Calculated properties

r2SCAN+rVV10 gives a B atom (in BCl; bonded to Cl, and to 2 O of the surface) of reacted BCl3 (split into BCl (on O) and 2 × Cl (on Zn)) on hydroxylated wurtzite ZnO(0001), with 5.6 bridging OH per nm² (coverage 0.92 per nm²) (remark: the slab has an unscreened polarization field; other products may be lower) a bond length B-Cl of 1.79 Å, a shortest bond length B-O (to the surface) of 1.30 Å, a longest bond length B-O (to the surface) of 1.42 Å and a height above the adsorbate-free surface's top heavy atom of 1.3 Å.

r2SCAN+rVV10 predicts that a B atom (in BCl2; bonded to 2 Cl, and to C of the surface) of reacted BCl3 (split into CH3BCl2 (with CH3 from the slab, with no bond to the surface) and Cl (on Si)) on (101)-oriented α-cristobalite SiO2 with surface concentrations of 2.4 × 10¹⁴ OSi(CH3)3/cm² and 2.4 × 10¹⁴ OH/cm² (surface concentration Γ = 0.61 nm⁻²) (remark: one of several forms of this termination; other products may be lower) has a bond length B-Cl of 1.76 Å, a bond length B-C (to the surface) of 1.55 Å and a height above the adsorbate-free surface's top heavy atom of 0.4 Å.

r2SCAN+rVV10 predicts that a B atom (in BCl2; bonded to 2 Cl, and to F of the surface) of reacted BCl3 (split into BCl2F (with F from the slab, with no bond to the surface) and Cl (on Si)) on Si(100)-(2×1), with one F on each dimer atom (coverage 0.85 per nm²) (remark: other products may be lower) has a bond length B-Cl of 1.74 Å, a bond length B-F (to the surface) of 1.32 Å and a height above the adsorbate-free surface's top heavy atom of 1.7 Å.